Formula, Space group, Functional, Result
V2WO8, "Cm, no. 8", DFT-r2SCAN, elastic constant C46 0.1 GPa
C30H36S4, P-1, r²SCAN+rVV10, 2p orbital population per C atom (occupied states) 3.2; centroid of the occupied C 2p PDOS (E_VBM = 0) -5.88 eV; 1s orbital population per H atom (occupied states) 0.7; centroid of the occupied H 1s PDOS (E_VBM = 0) -5.87 eV; 3p orbital population per S atom (occupied states) 3.9; centroid of the occupied S 3p PDOS (E_VBM = 0) -4.40 eV
Sc2Pt2Ga, "Immm, no. 71", DFT-r2SCAN, DOS at E_F 0.51 per eV per atom
Ni8RhS8, "Fm-3m, no. 225", DFT-HSE06, largest absolute integrated magnetization in any Ni atomic sphere 1.24 μB; largest absolute integrated magnetization in any S atomic sphere 0.25 μB; largest absolute integrated magnetization in any Rh atomic sphere 0.15 μB
Al2(PO4)(OH)3, "C2/m, no. 12", DFT-r2SCAN, pressure coefficient of the band gap dE_g/dP 64.3 meV/GPa; calculated hydrostatic deformation potential of the gap (dE_g/dlnV) -6.16 eV; calculated derivative of the smallest direct gap with respect to ln V -5.98 eV; bulk modulus 95.7 GPa
Ba5Pd6Ge6, "Im-3m, no. 229", DFT-r2SCAN, real dielectric function ε_1(633 nm) 9.5; Im(ε) at 633 nm 13
Sr2MgPd2, "C2/m, no. 12", DFT-r2SCAN, DOS at E_F 0.43 per eV per atom
SrPdAgSb2, P4/nmm, DFT-r2SCAN, density of states at the Fermi level with spin-orbit coupling 0.32 per eV per atom
Na4LiVCl8, Cmmm, r²SCAN+U, net magnetization 0.14 Bohr magnetons per atom
Ba3Sn9Bi2, "Immm, no. 71", DFT-r2SCAN, EFG V_zz (Bi) -46.6 ×10²¹ V/m²; Bi quadrupolar asymmetry parameter η_Q 0.15; abs(C_Q) for Bi 476 MHz; highest zero-field quadrupole resonance frequency of the Bi nuclei 79.1 MHz
Cs3VO2S2, "Imm2, no. 44", r²SCAN+rVV10, volume 30.6 Å³ per atom
La2Mg6Ag, "C2/m, no. 12", DFT-r2SCAN, orbital-resolved DOS at E_F for La 5d (eV⁻¹ per La atom) 1.18; orbital-resolved DOS at E_F for La 4f (eV⁻¹ per La atom) 0.078; orbital-resolved DOS at E_F for Ag 4d (eV⁻¹ per Ag atom) 0.038
Mo2CoNi, "Pmmm, no. 47", DFT-r2SCAN, interband part of Im ε(ω) at a photon energy of 0.5 eV 103; interband part of Im ε(ω) at a photon energy of 0.75 eV 64; interband part of Im ε(ω) at a photon energy of 1 eV 53; interband part of Im ε(ω) at a photon energy of 1.25 eV 51; interband part of Im ε(ω) at a photon energy of 1.5 eV 43; interband part of Im ε(ω) at a photon energy of 2 eV 31
Co2Sn3, "R-3c, no. 167", DFT-r2SCAN, density of states at the Fermi level with spin-orbit coupling 0.42 per eV per atom
Rh2Pd3Pt3, "Immm, no. 71", DFT-r2SCAN, T_C 521 K; molecular-field ordering temperature 788 K; Curie–Weiss temperature 734 K; bandwidth of the spin-wave dispersion 1010 meV
Rb2Cr3As3, Amm2, DFT-r2SCAN, "relative change in magnetic moment per unit volumetric strain, (dM/M)/(dV/V) 0.45; bulk modulus 29.7 GPa"